| compound | symmetry | system | method | mean atomic volume [Å^3/atom] |
|---|---|---|---|---|
| AlF6K2 | P-3m1, no. 164 | under 10 GPa pressure | WC | 11.5 |